DFT results

α2-trititanium aluminide
functional: DFT (r2SCAN)
formation energy: -0.31 eV/atom
expt.: formation enthalpy = -0.26222 eV/atom (from fcc Al and alpha-Ti)

Mo2 Nb3 Ti2 (R$\bar{3}$m)
functional: BEEF-vdW
formation energy: -0.06 eV/atom

Co1 Se3 V1 (P2$_1$/m)
functional: MACE-MPA-0 (machine-learned potential)
formation energy: -0.51 eV/atom

Co2 Ni2 Si6 Ta1 V1 (Pm), 2 + 2 superlattice
functional: mBEEF
remark: doubtful: it includes the strain energy of another functional's geometry
formation energy: -0.39 eV/atom

As1 Bi1 In1 P1 (R3m), 2 + 2 superlattice
functional: PET-OMAD-S (machine-learned potential)
formation energy: 0.07 eV/atom

Au6 Cu1 In2 Pd1 (P3m1), 2 + 2 superlattice
functional: optB86b-vdW
remark: doubtful: it includes the strain energy of another functional's geometry
formation energy: -0.02 eV/atom

Cu1 Ir1 Zr4 (P4/mmm)
functional: DFT (r2SCAN)
formation energy: -0.39 eV/atom

In2 O6 Sb1 Sc1 (R3), 1 + 1 superlattice
functional: MACE-MPA-0 (machine-learned potential)
formation energy: -2.04 eV/atom

Cs1 O2 Tm1 (R$\bar{3}$m)
functional: OFR2
formation energy: -2.54 eV/atom

CsScTe2 (R-3m)
functional: DFT (r2SCAN)
formation energy: -1.48 eV/atom

Co2PtPdSi2 (P-4m2)
functional: DFT (r2SCAN)
remark: doubtful: it includes the strain energy of another functional's geometry
formation energy: -0.41 eV/atom

In1 Pd1 V4 (Cmmm)
functional: vdW-DF-cx
remark: doubtful: it includes the strain energy of another functional's geometry
formation energy: -0.11 eV/atom

BaSrCa4SeTe5 (Cm), 1 + 1 superlattice
functional: PET-OMAD-S+D3(BJ) (machine-learned potential)
formation energy: -1.75 eV/atom

Hf2 N2 Ti1 Zr1 (Pm), 1 + 1 superlattice
functional: SG4
remark: doubtful: it includes the strain energy of another functional's geometry
formation energy: -1.30 eV/atom

C15 NbCo$_2$ (Fd$\bar{3}$m)
functional: DFT (r2SCAN)
formation energy: 0.00 eV/atom
expt.: formation enthalpy = -13.7 kcal/mol (298 K)

Al1 Ga2 Mg1 Zn4 (C2/m), 1 + 1 superlattice
functional: MACE-MPA-0 (machine-learned potential)
formation energy: 0.00 eV/atom

Sn1 Zr1 (Cmcm)
functional: DFT-LDA
remark: doubtful: it includes the strain energy of another functional's geometry
formation energy: -0.53 eV/atom

As1 Nb1 P1 Ta1 (Cm), 1 + 1 superlattice
functional: DFT (PBEsol)
formation energy: -0.87 eV/atom

YGaGe2 (P4/mmm)
functional: r²SCAN+rVV10
remark: doubtful: it includes the strain energy of another functional's geometry
formation energy: -0.47 eV/atom

Hf3Nb3Si2 (R-3), 2 + 2 superlattice
functional: DFT (PBEsol)
formation energy: -0.34 eV/atom

Ti3Sb (Cmcm)
functional: WC
formation energy: -0.40 eV/atom

C1 Hf1 Ti1 (R$\bar{3}$m), 2 + 2 superlattice
functional: DFT (PBEsol)
formation energy: -0.70 eV/atom

Ag1 Cd1 Cu1 S2 Se2 Sn1 (P$\bar{4}$), 2 + 2 superlattice
functional: DFT (r2SCAN)
formation energy: -0.45 eV/atom

ScInTeSe (Pm), 1 + 1 superlattice
functional: BEEF-vdW
remark: doubtful: it includes the strain energy of another functional's geometry
formation energy: -0.79 eV/atom

Cu3 In1 (Pmmn)
functional: TM
remark: doubtful: it includes the strain energy of another functional's geometry
formation energy: -0.03 eV/atom

As1 P1 S4 Te2 (P1), 2 + 2 superlattice
functional: DFT (PBEsol)
formation energy: -0.02 eV/atom

L12 Ni3Sn (Pm-3m)
functional: RPA@r²SCAN
formation energy: -0.20 eV/atom
expt.: Ni3Sn (MgCd3 type, P63/mmc): formation enthalpy = -24.6 kcal/mol (298 K)

RbHSO3 (P-1)
functional: revTPSS
remark: doubtful: it includes the strain energy of another functional's geometry
formation energy: -1.35 eV/atom

Cu1 Ga2 Ni3 Ti2 (P3m1)
functional: r²SCAN-L
remark: doubtful: it includes the strain energy of another functional's geometry
formation energy: -0.43 eV/atom

HfZrCdC (C2/m), 2 + 2 superlattice
functional: PET-OMat-S (machine-learned potential)
formation energy: -0.61 eV/atom

Ag1 Au3 Cu3 In1 (P$\bar{6}$m2), 3 + 3 superlattice
functional: TM
remark: doubtful: it includes the strain energy of another functional's geometry
formation energy: -0.01 eV/atom

Cd1 Mg1 S2 (I$\bar{4}$2d)
functional: SOGGA
formation energy: -0.96 eV/atom